Ba3Fe3TaSi2O14 (space group P321) by DFT-HSE06 -> computed minimum direct energy gap 4.30 eV, computed band gap with SOC 4.10 eV
kesterite Ag2ZnSiSe4 by r²SCANh -> computed minimum direct energy gap 2.03 eV, computed band gap with SOC 1.98 eV, calculated density 5.39 g/cc, energy relative to competing phases 2 meV atom⁻¹
PbSi3O8 (space group P3221) by DFT-HSE06 -> computed minimum direct energy gap 3.81 eV
TaO(PO4) (space group Pnma) by DFT-HSE06 -> computed minimum direct energy gap 4.62 eV, computed band gap with SOC 4.58 eV, calculated density 4.76 g/cc, energy relative to competing phases -180 meV atom⁻¹
Ag2ZnSiO4 (space group Pc) by DFT-HSE06 -> computed minimum direct energy gap 2.33 eV
pyrope (Mg3Al2Si3O12) by DFT-HSE06 -> computed minimum direct energy gap 7.11 eV; vs experiment: band gap 8.7 eV (pyrope, 300 K, normal-incidence specular reflectance)
K3Na(SO4)2 (space group P-3m1) by DFT-HSE06 -> computed minimum direct energy gap 7.73 eV
HAsO3 (space group P21/c) by DFT-HSE06 -> computed minimum direct energy gap 5.52 eV, calculated density 2.72 g/cc, energy relative to competing phases 50 meV atom⁻¹
Mg3N2 (space group Pn-3m) by DFT-HSE06 -> computed minimum direct energy gap 2.40 eV; vs experiment: Mg3N2 (anti-bixbyite, Ia-3): band gap 2.8 eV
chalcopyrite AgGaSe2 (space group I-42d) by DFT-HSE06 -> computed minimum direct energy gap 1.40 eV, computed band gap with SOC 1.35 eV; vs experiment: band gap 1.82 eV (chalcopyrite), band gap 1.83 eV
Tl2Te3O7 (space group P-1) by r²SCANh -> computed minimum direct energy gap 3.82 eV, computed band gap with SOC 3.63 eV, calculated density 6.79 g/cc, energy relative to competing phases -1 meV atom⁻¹
stannite Cu2ZnSiSe4 by DFT-HSE06 -> computed minimum direct energy gap 1.61 eV; vs experiment: Cu2ZnSiSe4 (wurtz-stannite, Pmn21): smallest direct gap 2.35 eV (300 K)